First-principles data

Compound & System & Functional & Remark & Result \\
\hline
breaking of the Si-O bond in a cluster model of SiO$_{2}$, SiF$_{3}$-OSiH$_{3}$, on reaction with HF$_{2}$⁻ in the aqueous phase & 2 further explicit waters, etchant at 1 mol/L, associative path & DLPNO-CCSD(T)/CBS//B3LYP-D4 plus ωB97M-V/SMD solvation & this method missed its lab check & Gibbs energy of the reactant complex relative to the separated reactants (25 °C) 27.5 kJ/mol; Gibbs energy of the first intermediate relative to the separated reactants (adduct, 25 °C) -16.8 kJ/mol; Gibbs energy of the second transition state relative to the separated reactants (Si-F forms and H transfer, 25 °C) 4.4 kJ/mol; Gibbs energy of the second intermediate relative to the separated reactants (adduct, 25 °C) 0.6 kJ/mol; Gibbs energy of the third transition state relative to the separated reactants (2 H transfers, 25 °C) 4.2 kJ/mol; Gibbs energy of the third intermediate relative to the separated reactants (adduct, 25 °C) -36.3 kJ/mol \\
Si-H bond oxidation by H$_{2}$SO$_{5}$ in water (SiGe cluster model SiH$_{2}$(GeH$_{3}$)-H) & 3 further explicit waters, etchant at 1 mol/L, its parts already together, one-step oxidation & PBE0-D3(BJ)/SMD//B3LYP-D4 & this method missed its lab check & Gibbs energy of the reactant complex relative to the separated reactants (25 °C) 29.9 kJ/mol; Gibbs energy of the transition state relative to the separated reactants (Si-O forms, H-O forms, Si-H breaks, O-O breaks and 2 H transfers, 25 °C) 107.6 kJ/mol; Gibbs energy of the product complex relative to the separated reactants (25 °C) -399.4 kJ/mol \\
Si-C hydrolysis step in acidic wet etching of low-k OSG (modeled by the Si(OH)$_{3}$-CH$_{3}$ cluster) with aqueous H$_{3}$O⁺ & 2 further explicit waters, etchant at 1 mol/L, dissociative path & r2SCAN-D4/SMD//B3LYP-D4 & this method missed its lab check; probably too high, as the hydronium must stay beside the bond & Gibbs energy of the reactant complex relative to the separated reactants (25 °C) 19.3 kJ/mol; Gibbs energy of the first transition state relative to the separated reactants (Si-C breaks and H transfer, 25 °C) 149.5 kJ/mol; Gibbs energy of the first intermediate relative to the separated reactants (with the bond broken and nothing in its place, 25 °C) 115.3 kJ/mol; Gibbs energy of the second intermediate relative to the separated reactants (with the bond broken and nothing in its place, 25 °C) 124.6 kJ/mol; Gibbs energy of the third transition state relative to the separated reactants (Si-O forms and 2 H transfers, 25 °C) 137.1 kJ/mol; Gibbs energy of the product complex relative to the separated reactants (25 °C) -61.1 kJ/mol \\
the aqueous cleavage of the Si-N bond of Si(OH)3-NH2 (a cluster model of silicon nitride) by HF2⁻ & 2 further explicit waters, etchant at 1 mol/L, associative path & r2SCAN-D4/SMD//B3LYP-D4 & this method missed its lab check & Gibbs energy of the reactant complex relative to the separated reactants (25 °C) -1.8 kJ/mol; Gibbs energy of the first transition state relative to the separated reactants (Si-F forms, 25 °C) 28.7 kJ/mol; Gibbs energy of the intermediate relative to the separated reactants (adduct, 25 °C) -27.9 kJ/mol; Gibbs energy of the second transition state relative to the separated reactants (Si-N breaks, 25 °C) -18.3 kJ/mol; Gibbs energy of the product complex relative to the separated reactants (25 °C) -49.1 kJ/mol \\
aqueous cleavage of the Si-H bond of Si(CH3)3-H (a cluster model of hydrogen-rich SiC or SiCO) by F⁻ & 3 further explicit waters, etchant at 1 mol/L, associative path & ωB97M-V/SMD//B3LYP-D4 & this method missed its lab check & Gibbs energy of the reactant complex relative to the separated reactants (25 °C) 26.7 kJ/mol; Gibbs energy of the first transition state relative to the separated reactants (Si-F forms, 25 °C) 100.5 kJ/mol; Gibbs energy of the first intermediate relative to the separated reactants (adduct, 25 °C) 96.1 kJ/mol; Gibbs energy of the second transition state relative to the separated reactants (Si-H breaks, 25 °C) 104.5 kJ/mol; Gibbs energy of the second intermediate relative to the separated reactants (with the bond broken and a new group on the center, 25 °C) 78.1 kJ/mol; Gibbs energy of the third transition state relative to the separated reactants (H transfer, 25 °C) 92.3 kJ/mol \\
the aqueous cleavage of the Si-O bond of Si(C6H5)(OH)2-OSiH3 (a cluster model of a low-k film or a silane's monolayer) by HF2⁻ & 3 further explicit waters, etchant at 1 mol/L, associative path & r2SCAN-D4/SMD//B3LYP-D4 & this method missed its lab check & Gibbs energy of the reactant complex relative to the separated reactants (25 °C) 1.9 kJ/mol; Gibbs energy of the first transition state relative to the separated reactants (Si-F forms, 25 °C) 39.8 kJ/mol; Gibbs energy of the first intermediate relative to the separated reactants (adduct, 25 °C) 25.1 kJ/mol; Gibbs energy of the second intermediate relative to the separated reactants (adduct, 25 °C) 30.5 kJ/mol; Gibbs energy of the third transition state relative to the separated reactants (Si-O breaks, 25 °C) 35.9 kJ/mol; Gibbs energy of the product complex relative to the separated reactants (25 °C) -5.7 kJ/mol \\
H$_{3}$PO$_{4}$-facilitated rupture of the Si–N linkage SiF$_{2}$-NH by H2O in a cyclic SiF$_{2}$NH(SiH$_{2}$NH)$_{2}$ cluster model of silicon nitride under aqueous conditions & 3 further explicit waters, etchant at 1 mol/L, associative path & LC-ωPBE-D3(BJ)/SMD//B3LYP-D4 & this method missed its lab check & Gibbs energy of the reactant complex relative to the separated reactants (25 °C) 28.1 kJ/mol; Gibbs energy of the first intermediate relative to the separated reactants (adduct, 25 °C) 21.2 kJ/mol; Gibbs energy of the second transition state relative to the separated reactants (H transfer, 25 °C) 22.1 kJ/mol; Gibbs energy of the second intermediate relative to the separated reactants (adduct, 25 °C) -0.1 kJ/mol; Gibbs energy of the third transition state relative to the separated reactants (Si-O forms, 25 °C) 36.5 kJ/mol; Gibbs energy of the third intermediate relative to the separated reactants (adduct, 25 °C) -0.2 kJ/mol \\
Hf–N bond cleavage in HfF$_{3}$-NHHf(OH)$_{3}$ (a cluster model of an oxidized hafnium nitride surface) by H$_{3}$PO$_{4}$ in aqueous solution & 3 further explicit waters, etchant at 1 mol/L, a path on which the metal first binds the new group & ωB97M-V/SMD//B3LYP-D4 & this method missed its lab check; includes the metal's uptake of water; the metal may hold too few waters; forms with a further bridge, which can be much lower, were left out & Gibbs energy of the reactant complex relative to the separated reactants (25 °C) -184.9 kJ/mol; Gibbs energy of the first transition state relative to the separated reactants (Hf-O forms, 25 °C) -168.5 kJ/mol; Gibbs energy of the intermediate relative to the separated reactants (with the bond whole and a new group other than water on the metal, 25 °C) -241.7 kJ/mol; Gibbs energy of the second transition state relative to the separated reactants (Hf-N breaks, 25 °C) -174.3 kJ/mol; Gibbs energy of the product complex relative to the separated reactants (25 °C) -281.3 kJ/mol \\